Simulation summary

Task: estimate the r2SCAN meta-GGA result for the (001) surface of ZrSi2 (Cmcm) (ending in half a plane of ZrSi2 over ZrSi2).
Answer: γ_surf 1.58 J m-2

Q: What does r2SCAN meta-GGA give for the (103) surface of Sc4BBi2 (I4/mmm) (half a plane of Sc termination above Sc and Bi)?
A: The γ_surf is 1.19 J m-2.

Q: What does r2SCAN meta-GGA give for the (010) surface of Pr(SO4)Cl (P21/c) (Pr termination above O)?
A: The γ_surf is 0.62 J m-2.

Q: What does r2SCAN+rVV10 give for the (10-14) surface of SrCaTe2 (R-3m) (ending in SrCaTe2 over SrCaTe2)?
A: The γ_surf is 0.44 J m-2.

Task: estimate the r2SCAN meta-GGA result for the (110) surface of Sc-Mn-Al compound ScMn4Al8 (I4/mmm) (half a plane of Mn termination above 2 Al).
Answer: γ_surf 1.83 J m-2

Q: What does r2SCAN+rVV10 give for the (100) surface of C14H16Ag2F6N6O8S2 (C2/m) (2 H termination above 2 C and ON2)?
A: The γ_surf is 0.20 J m-2.

Q: What does r2SCAN meta-GGA give for the (103) surface of distrontium iridium tetroxide (I4/mmm) (half a plane of O termination above Sr)?
A: The γ_surf is 1.41 J m-2.

Task: estimate the r2SCAN+rVV10 result for the (001) surface of Cd3ZnTe4 (cadmium zinc telluride) (I-42m) (half a plane of Cd termination above 2 Te).
Answer: γ_surf 0.49 J m-2

Task: estimate the r2SCAN meta-GGA result for the (0001) surface of Sr-Ca-La-Au compound SrCa2LaAu4 (R-3m) (half a plane of Sr termination above Au).
Answer: γ_surf 0.76 J m-2

Task: estimate the r2SCAN meta-GGA result for the (0001) surface of La-Pt-In compound LaPt2In (P63/mmc) (half a plane of In termination above Pt).
Answer: γ_surf 1.19 J m-2

Q: What does r2SCAN meta-GGA give for the (100) surface of Nb-Rh-Ir compound NbRhIr2 (P4/mmm) (half a plane of RhIr termination above NbIr)?
A: The γ_surf is 3.25 J m-2.

Q: What does r2SCAN meta-GGA give for the (10-2) surface of SrMgP3O2N5 (P21/c) (PN termination above O)?
A: The γ_surf is 1.53 J m-2.

Q: What does r2SCAN meta-GGA give for the (010) surface of ZnCrN2 (Pna21) (ending in ZnCrN2 over ZnCrN2 and N)?
A: The γ_surf is 1.58 J m-2.

Task: estimate the r2SCAN meta-GGA result for the (103) surface of T′-lanthanum copper oxide (half a plane of O termination above O and La).
Answer: γ_surf 0.89 J m-2

Q: What does r2SCAN meta-GGA give for the (101) surface of Ti-Pt-Ga-Bi compound Ti2Pt2GaBi (I-42d) (half a plane of Pt termination above TiBi)?
A: The γ_surf is 1.57 J m-2.

Q: What does r2SCAN meta-GGA give for the (10-11) surface of HfNi3 (R-3m) (ending in half a plane of Ni over 2 Ni and Ni)?
A: The γ_surf is 2.55 J m-2.

Task: estimate the r2SCAN+rVV10 result for the (010) surface of HfS3 (Cmcm) (ending in 2 S over Hf).
Answer: γ_surf 0.15 J m-2

Q: What does r2SCAN meta-GGA give for the (01-12) surface of magnesium fluorotitanate (R-3) (F termination above 2 F)?
A: The γ_surf is 0.39 J m-2.

Q: What does r2SCAN+rVV10 give for the (110) surface of Sn2WO5 (tin tungsten oxide) (P21/c) (SnO termination above O, half a plane of Sn2O2 and SnWO)?
A: The γ_surf is 0.29 J m-2.

Q: What does r2SCAN+rVV10 give for the (10-10) surface of wurtzite mercury(II) selenide (HgSe termination above HgSe)?
A: The γ_surf is 0.27 J m-2.

Q: What does r2SCAN meta-GGA give for the (100) surface of Cu2ZrTe2S (C2/m) (ending in Cu over TeS)?
A: The γ_surf is 0.24 J m-2.

Q: What does r2SCAN meta-GGA give for the (10-10) surface of La3NiInS7 (lanthanum nickel indium sulfide) (P63) (S termination above S and La)?
A: The γ_surf is 0.62 J m-2.

Q: What does r2SCAN+rVV10 give for the (001) surface of Sr3Se2S (Immm) (half a plane of SrS termination above Sr)?
A: The γ_surf is 0.83 J m-2.

Q: What does r2SCAN+rVV10 give for the (10-10) surface of HgTe (P3221) (ending in Te over Hg)?
A: The γ_surf is 0.30 J m-2.

Task: estimate the r2SCAN meta-GGA result for the (011) surface of Ba2SnS3F2 (Pnma) (ending in Ba over S).
Answer: γ_surf 0.38 J m-2

Q: What does r2SCAN meta-GGA give for the (10-11) surface of LiSbS2 (R-3) (Sb termination above S)?
A: The γ_surf is 0.19 J m-2.

Q: What does r2SCAN meta-GGA give for the (110) surface of Cu2ScO4 (C2/c) (ending in half a plane of Cu over ScO)?
A: The γ_surf is 1.84 J m-2.

Task: estimate the r2SCAN meta-GGA result for the (103) surface of CoPd3Cu2 (P4/mmm) (ending in CoPd3Cu2 over CoPd3Cu2).
Answer: γ_surf 1.55 J m-2

Q: What does r2SCAN meta-GGA give for the (101) surface of BaPd2Sb2 (barium palladium antimonide) (P4/nmm) (PdSb termination above PdSb and 2 Ba)?
A: The γ_surf is 0.73 J m-2.

Q: What does r2SCAN+rVV10 give for the (001) surface of K3Os(SO2)(CN)4·H2O (P-1) (2 K termination above 2 N)?
A: The γ_surf is 0.34 J m-2.

Task: estimate the r2SCAN meta-GGA result for the (0001) surface of HfTiN2 (hafnium titanium nitride) (R-3m) (half a plane of Ti termination above N).
Answer: γ_surf 2.95 J m-2

Q: What does r2SCAN meta-GGA give for the (001) surface of K2SrIn7 (Cmcm) (ending in K over In)?
A: The γ_surf is 0.33 J m-2.